{"compound": "SrHN(110)", "space_group": "I4mm", "system": "7.9 Å film", "method": "GGA-PBEsol", "remark": "doubtful: the cell's symmetry or starting geometry may have kept it from a lower structure", "specific surface energy [J m⁻²]": 0.26}
{"compound": "KScSe2(11-20)", "space_group": "P-3m1", "system": "13.7 Å film", "method": "WC", "remark": "doubtful: it includes the strain energy of another functional's geometry", "specific surface energy [J m⁻²]": 0.52}
{"compound": "TiPtCuAl(110)", "space_group": "F-43m", "system": "10.8 Å film", "method": "GGA-PBEsol", "specific surface energy [J m⁻²]": 1.89}
{"compound": "Sc4RhAu2Ag(10-10)", "space_group": "R-3m", "system": "5.4 Å film", "method": "r2SCAN+SOC", "remark": "doubtful: it includes the strain energy of another functional's geometry", "specific surface energy [J m⁻²]": 1.37}
{"compound": "RuGa2(001)", "space_group": "Fddd", "system": "8.7 Å film", "method": "MACE-MPA-0 (machine-learned potential)", "specific surface energy [J m⁻²]": 1.29}
{"compound": "RbIF", "space_group": "I4/mmm", "system": "(101) surface, 8.1 Å film", "method": "PET-MAD-S 1.6 (machine-learned potential)", "specific surface energy [J m⁻²]": 0.20}
{"compound": "CdGePAs(010)", "space_group": "Cc", "system": "12.4 Å film", "method": "HSE", "specific surface energy [J m⁻²]": 0.62}
{"compound": "Ba6Pd2Zn(11-20)", "space_group": "P-31m", "system": "3.9 Å film", "method": "MACE-MPA-0 (machine-learned potential)", "specific surface energy [J m⁻²]": 0.33}
{"compound": "Y4Ru2Ag(10-11)", "space_group": "R-3m", "system": "8.2 Å film", "method": "PET-OMat-S (machine-learned potential)", "specific surface energy [J m⁻²]": 0.84}
{"compound": "MgGa2Te4(101)", "space_group": "I-42m", "system": "5.4 Å film", "method": "HSE", "specific surface energy [J m⁻²]": 0.31}
{"compound": "Ag2GeS2Se", "space_group": "Cmc21", "system": "(100) surface, 5.9 Å film", "method": "PET-OMat-S (machine-learned potential)", "specific surface energy [J m⁻²]": 0.11}
{"compound": "HfTa3C2As2(11-20)", "space_group": "P3m1", "system": "6.6 Å film", "method": "HSE", "remark": "doubtful: it includes the strain energy of another functional's geometry", "specific surface energy [J m⁻²]": 2.53}
{"compound": "Sc4FeGa3(110)", "space_group": "P4/mmm", "system": "6.8 Å film", "method": "r2SCAN+rVV10", "remark": "doubtful: it includes the strain energy of another functional's geometry", "specific surface energy [J m⁻²]": 1.54}
{"compound": "Ti4NiBi2(100)", "space_group": "I4/mcm", "system": "10.5 Å film", "method": "r²SCAN", "specific surface energy [J m⁻²]": 1.34}
{"compound": "zirconium dodecaboride(001)", "space_group": "Fm-3m", "system": "3.7 Å film", "method": "GGA-PBEsol", "specific surface energy [J m⁻²]": 3.90}
{"compound": "Sc6Sb5Se(010)", "space_group": "C2/m", "system": "6.1 Å film", "method": "r²SCAN", "specific surface energy [J m⁻²]": 1.17}